glassy InGaZnO₄, O atom (bonded to 2 Ga and 1 Zn; 3.50 Å from the defect) at an O vacancy holding one H (charge -1; as H on metal; the missing O was bonded to 1 In and 3 Zn; nearest metals Zn at 1.7 Å, Zn at 1.9 Å, Zn at 2.6 Å, In at 3.1 Å and Ga at 3.3 Å) by LAK on r²SCAN geometries (remark: such values missed their lab check; a learned potential made the glass; metals trap two of the electrons, and in HSE06 such forms are almost never as stable as charge +1) -> oxygen-17 quadrupolar coupling C_Q 4.96 MHz
amorphous phase of In-Ga-Zn-O with 1:2:1 cation stoichiometry, O atom (bonded to 2 In and 2 Zn; 3.51 Å from the defect) at an O vacancy (charge 0; the missing O was bonded to 1 In, 1 Ga and 1 Zn; nearest metals Ga at 1.6 Å, Zn at 1.8 Å, In at 2.0 Å, Zn at 3.4 Å and Ga at 3.5 Å) by LAK on r²SCAN geometries (remark: such values missed their lab check; a learned potential made the glass) -> oxygen-17 quadrupolar coupling C_Q -1.66 MHz
amorphous In-Zn mixed oxide with a molar In-to-Zn ratio of 1:1, O atom (bonded to 1 In and 3 Zn at 1.93 to 2.13 Å), quenched sample no. 2, free of defects by HSE06 on r²SCAN geometries (remark: such values missed their lab check; a learned potential made the glass) -> oxygen-17 quadrupolar coupling C_Q -1.26 MHz
amorphous Ga2O3, O atom (bonded to 3 Ga; 2.52 Å from the defect) at an O vacancy (charge +2; the missing O was bonded to 3 Ga; nearest metals Ga at 2.6 Å, Ga at 2.8 Å, Ga at 2.8 Å, Ga at 3.0 Å and Ga at 3.2 Å) by r2SCAN (remark: such values missed their lab check; a learned potential made the glass) -> oxygen-17 quadrupolar coupling C_Q 6.12 MHz, EFG asymmetry parameter η 0.56
amorphous phase of In-Ga-Zn-O with 1:3:6 cation stoichiometry, O atom (bonded to 1 Ga and 2 Zn; 3.21 Å from the defect) at an O vacancy holding one H (charge +1; as H on metal; the missing O was bonded to 1 In and 2 Zn; nearest metals Zn at 1.9 Å, In at 2.1 Å, Zn at 2.4 Å, Zn at 3.0 Å and Zn at 3.0 Å) by r2SCAN (remark: such values missed their lab check; a learned potential made the glass) -> oxygen-17 quadrupolar coupling C_Q 6.07 MHz, EFG asymmetry parameter η 0.09
amorphous In-Ga oxide (In:Ga = 3:1), O atom (bonded to 4 In at 2.09 to 2.31 Å) (the higher in coupling of 2 such), defect-free, quenched sample 1 by r2SCAN (remark: such values missed their lab check; a learned potential made the glass; the sign means little, as η is near 1) -> oxygen-17 quadrupolar coupling C_Q 2.26 MHz, EFG asymmetry parameter η 0.94
amorphous phase of In-Ga-Zn-O with 2:1:1 cation stoichiometry, O atom (bonded to 1 In and 2 Ga; 2.89 Å from the defect) at an O vacancy holding two H (charge +2; as one H on metal and a hydroxyl; the missing O was bonded to 3 In and 1 Zn; nearest metals Zn at 1.8 Å, In at 2.1 Å, In at 2.4 Å, In at 2.4 Å and Ga at 3.8 Å) by HSE06 on r²SCAN geometries (remark: such values missed their lab check; a learned potential made the glass) -> oxygen-17 quadrupolar coupling C_Q 4.92 MHz
amorphous In-Ga-Zn oxide (In:Ga:Zn = 5:1:3), O atom (of a hydroxyl; neighbours In at 2.13 Å (which has 6 O), In at 2.15 Å (4 O), In at 2.31 Å (5 O); H at 0.992 Å; 0.99 Å from the defect) at interstitial H (charge -1; as a hydroxyl; nearest metals Ga at 2.4 Å, In at 2.4 Å, In at 2.7 Å, Ga at 2.9 Å and In at 2.9 Å) by LAK on r²SCAN geometries (remark: such values missed their lab check; a learned potential made the glass; the structure isn't a minimum in HSE06; metals trap two of the electrons, and in HSE06 such forms are almost never as stable as charge +1; includes a lasting rearrangement of the glass) -> oxygen-17 quadrupolar coupling C_Q -4.73 MHz, EFG asymmetry parameter η 0.60